According to GGA-PBEsol, Cu2GeTe3 [Cm] has a mean Te-site bond distance (CN = 4) of 2.586 angstrom.

At the GGA-PBEsol level, tetragonal V₃As₂ (vanadium arsenide) [P4/m] (biaxial ε∥ = -1.5%, (110) plane) shows a c lattice constant of 3.201 angstrom, a theoretical density of 7.260 g/cc, an average nearest-neighbor distance ⟨dNN⟩ of 2.436 angstrom, a minimum distance from As to its nearest neighbors of 2.383 angstrom, a maximum first-shell As–neighbour separation r_max of 2.706 angstrom and a strain perpendicular to the (110) plane of 1.149 %. Experimentally, unstrained V3As2 (P4/m) has a = 9.413, c = 3.336 Å (single crystal, X-ray diffraction).

According to optB88-vdW, orthorhombic CdTe (cadmium telluride) [Pnma] has a modulus of rigidity (Hill average) of 9.35 GPa, a polycrystalline Young's modulus (Hill) of 24.26 GPa, a VRH Poisson's ratio of 0.297, a longitudinal sound speed in the polycrystalline material of 2.358 km s⁻¹ and a S-wave velocity of the polycrystalline material of 1.266 km s⁻¹. As measured, CdTe (F-43m) has a shear modulus of 14.2 GPa and a longitudinal speed of sound of 3.08 km/s. As measured, CdTe (zincblende, F-43m) has a Young's modulus of 37 GPa, a Poisson's ratio of 0.41 and a transverse speed of sound of 1.7 km/s (300 K).

At the RPA@r2SCAN level, cubic Hf₃NbN (hafnium niobium nitride) [Pm3̄m] shows an E_f of -0.70 eV per atom.

At the HSE06 level, monoclinic ordered Cd₂Ge₀.₅Si₀.₅O₄ [P2/m] shows an E_f of -1.54 eV per atom.

At the GW (G0W0@r2SCAN) level, C10H10F2CdN6O2 [P-1] shows a calculated Eg (direct) of 5.537 eV.

According to GGA-PBEsol, trigonal Cr-Rh-Ga compound CrRhGa [P3m1] (remark: doubtful) has a calculated electronic band gap of 0.00 eV.

At the MACE-MPA-0 (machine-learned potential) level, Au4Ag2Cd3 [C2/m] (-1.6% biaxial strain in the (010) plane) shows a V/N of 19.3 Å³ per atom.

At the SCAN+rVV10 level, Cs2GeClBr3 [Immm] (-3% biaxial strain in the (001) plane) shows a conduction-band effective mass of 0.13 m_0.

According to HSE06, hexagonal W₃VS₈ (tungsten vanadium sulfide) [P6̄m2] has a net magnetic moment μ of 0.08 Bohr magnetons per atom.

At the MACE-MPA-0 (machine-learned potential) level, tetragonal GdMoO₄ (gadolinium molybdenum oxide) [I4₁/amd] shows a C44 of 30.50 GPa, a VRH Poisson's ratio of 0.380, a longitudinal sound speed in the polycrystalline material of 5.142 km s⁻¹, a S-wave velocity of the polycrystalline material of 2.260 km s⁻¹ and a θD^el of 304.7 K.

At the r²SCAN level, trigonal ordered LiTaSe₀.₅Te₁.₅ [P3m1] shows a calculated Eg (direct) of 0.823 eV.

At the Stillinger-Weber (force field) level, cadmoselite (CdSe) (strained +4.5% in shear between [112̄0] and [0001]) shows an energy relative to the unstrained structure of 5.050 meV per atom and a stress in shear of 1.295 GPa.

According to LDA, Pt3ZrO [Pm-3m] has a bulk modulus K of 211 GPa.

According to PBEsol+DMFT, trigonal CoNiW₂P₄ (cobalt nickel tungsten phosphide) [P3̄m1] (under 3 GPa) has a calculated electronic band gap of 0.00 eV.

According to HSE06, monoclinic ordered KGeAs₀.₅Sb₀.₂₅P₀.₂₅ [Cm] has a calculated Eg (direct) of 0.883 eV.

According to HSE06+D3, ZnGa2S4 [P-3m1] (at 8 GPa) has a calculated Eg (direct) of 2.015 eV and a reciprocal of the direction-averaged inverse hole effective mass of 0.605 m_0.

According to SevenNet-0 (machine-learned potential), RuCu3Al6 [P3m1] has a bulk modulus K of 111 GPa.

At the HSE06+D3(BJ) level, orthorhombic C₂H₆Cl₅SeTa [Cmc2₁] (strained +3.38% in shear between [001] and [100]) shows a calculated electronic band gap of 3.25 eV.

At the HSE06 level, orthorhombic Mg-La-Pt compound Mg₂LaPt [Cmcm] shows an E_f of -0.79 eV per atom.

At the HSE06+D3(BJ) level, RuI3 [P63/mcm] (+4.5% shear strain between [0001] and [1-100]) shows a calculated electronic band gap of 0.00 eV.

At the optB88-vdW level, cubic V₆WSi (vanadium tungsten silicide) [Pm3̄] shows an E_f of -0.18 eV per atom.

At the GGA-PBEsol level, Ta2MoO8 [Cmm2] (+0.8% biaxial strain in the (100) plane) shows a reciprocal of the direction-averaged inverse hole effective mass of 2.458 m_0, an energy relative to the unstrained structure of 2.079 meV per atom and a ⟨σ∥⟩ (tension positive) of 3.188 GPa.

At the HSE12 level, full-Heusler MnCo₂Al shows a net magnetic moment μ of 1.89 Bohr magnetons per atom. In experiments on MnCo2Al (Fm-3m), the saturation moment per atom is 1 μB.

At the TASK level, hexagonal Mn [P6₃/mmc] (under 15 GPa) shows a D(E) averaged from about 0.2 eV below to about 0.2 eV above EF of 1.151 states/eV per atom.

At the LDA level, Au (biaxial ε∥ = +0.75%, (111) plane) shows a D(E) averaged from about 0.2 eV below to about 0.2 eV above EF of 0.280 states/eV per atom, an average electron speed at the Fermi level of 13.47 10⁵ m/s and a ⟨σ∥⟩ (tension positive) of 1.203 GPa.

At the GGA-PBEsol level, rhombohedral B2 Ba2 Co1 O6 [R3̄m] (biaxial ε∥ = +1.2%, (0001) plane) (remark: doubtful: the average over energy may be far from the value at the Fermi level itself, and can even change the other way) shows a D(E) averaged from about 0.4 eV below to about 0.4 eV above EF of 0.333 states/eV per atom.

At the r²SCAN level, BaTi2AlO6 [Cm] (+1% uniaxial strain along [001]) shows a net magnetic moment μ of 0.10 Bohr magnetons per atom.

At the HSE06 level, tetragonal BeMnS₂ (beryllium manganese sulfide) [I4̄2d] (under 3 GPa) shows a net magnetic moment μ of 0.00 Bohr magnetons per atom.

According to MEAM (force field), orthorhombic Pd-Cu compound Pd₅Cu [Cmmm] (biaxial ε∥ = +1.5%, (001) plane) has an energy relative to the unstrained structure of 2.366 meV per atom and a ⟨σ∥⟩ (tension positive) of 1.708 GPa.

According to vdW-DF-cx, Hg2Zn5Te7 [I-4m2] has a conduction-band effective mass of 0.05 m_0.

At the MACE-MPA-0 (machine-learned potential) level, monoclinic MgSnZn₂O₄ (magnesium tin zinc oxide) [P2/m] shows a bulk modulus K of 101 GPa.